Simulation summary

Formula  Space group  System  Method  Remark  Result
single Cd atom on suspended graphene with one C vacancy and N substituted at all 3 rim sites  -  -  r²SCAN+rVV10  this method missed its lab check  adsorption energy at the most stable site, relative to the isolated atom (positive = bound) 1.39 eV; energy at the penetration transition state, referenced to the free atom 3.42 eV; lowest-energy-site energy with respect to bulk cadmium -0.06 eV; E$_{f}$ of the penetration transition state (μ_Cd = bulk Cd) 4.75 eV; most favourable site energy, adatom on the perfect sheet taken as zero -1.22 eV; relative energy of the pass-through transition state (zero: adatom on pristine sheet) 3.59 eV
bare RuAl(110) surface  -  Br atom (bonded to Si; one of 2 alike) of intact adsorbed SiBr4, surface coverage 1.00 nm⁻²  r²SCAN on r²SCAN+rVV10 geometries  at best metastable, as a reacted form is lower  Bader charge on Br in the ground state -0.64 e
bond-switching model of amorphous SiO$_{2}$ at normal density  -  reaction Si-O + NH3 → Si-NH2 + H-O of one molecule with one Si-O bond, at one 1.64 Å bond picked for a low product, with the attacked Si bonded to 4 O, and the leaving O to 2 Si at an angle of 143° to the bond, at the transition state  r²SCAN+rVV10  the glass is a bond-switching model  distance of the departing oxygen atom from the attacked silicon atom 2.43 Å; separation between the Si under attack and the incoming molecule's N 1.88 Å; N(molecule)–H(transferred) distance 1.06 Å; d(O_leaving–H_transferred) 1.59 Å
gas-phase dissociative ionization e⁻ + BCl2(OSiMe3) → BCl2 + OSiMe3⁺ (rearranged) + 2 e⁻  -  -  ωB97M-V//ωB97X-D3(BJ)  not checked against measurements  0 K thermochemical threshold energy 12.52 eV
one Cu atom on free-standing pristine hexagonal bilayer SiO2  -  where it lands, in a periodic sheet of 84 atoms  HSE06+rVV10 on r²SCAN+rVV10 geometries  -  energy of the highest occupied state referenced to the atom-side vacuum level -4.72 eV; LUMO energy relative to the vacuum level on the atom's side -3.00 eV
the reaction Al(CH3CH(CH2)CH3)2(EtCp)* → Al(CH3CH(CH2)CH3)2* + (EtCp)* on Al/Co-terminated CoAl(110)  -  -  RPBE//rev-vdW-DF2  this method puts whole depositions too far uphill; the program warned about an electronic state  reaction energy with each species adsorbed separately -0.35 eV
Nb3Te  Pm-3n  r2SCAN structure  r²SCAN  -  mean Fermi velocity v$_{F}$ 5.51 ×10⁵ m/s
low-density a-InGaZnO$_{4}$ model with ρ = 5.24 g·cm⁻³  -  O atom (bonded to 2 Ga and 1 Zn at 1.82 to 1.97 Å), no defects, quench #8  r²SCAN  such values missed their lab check; a learned potential made the glass  ¹⁷O quadrupolar coupling constant C_Q 4.67 MHz; η (EFG) 0.67
Al on Ti's site in a stack of monoclinic HfO$_{2}$(001) between Ti$_{3}$AlC(001) electrodes  -  electrode surface layer at interface 1, site coordination 4 Al + 1 C + 1 O, 7.5×10¹³/cm²  GGA-PBEsol  one site in one model  Bader charge of the Al atom 1.39 e
InCl$_{3}$(AsH$_{3}$) → InCl$_{2}$(AsH$_{3}$) + Cl (gas phase)  -  -  r²SCAN-D4//ωB97X-D3(BJ)  not checked against measurements  bond strength (BDE, 0 K) 3.81 eV
bare Ru(0001)  -  reaction AlMe2(OiPr) → AlMe(OiPr)* + Me* (AlMe2(OiPr) = isopropoxodimethylaluminium) at a full inhibitor layer of acetylacetone (enol) (bound by Hacac → C5H7O2* + ½ H2; 2.5 per nm²), less one molecule per cell,, 1.57 nm² cell  rev-vdW-DF2//r²SCAN+rVV10  not checked against measurements; other bonds change too  reaction energy to the adsorbed products, relative to the separated reactants -2.58 eV
reaction TiN* → Ti* + N* on N/Ti-terminated TiN(100)  -  -  harmonic transition-state theory on r²SCAN+rVV10//rev-vdW-DF2  the same calculation in rev-vdW-DF2 missed its lab check on barriers  200 °C forward rate constant, log10(k/s⁻¹) -21.4; 300 °C forward rate constant, log10(k/s⁻¹) -15.5; 400 °C forward rate constant, log10(k/s⁻¹) -11.3; log10 of the backward rate constant in site⁻¹ s⁻¹ at 300 °C and unit coverages 12.8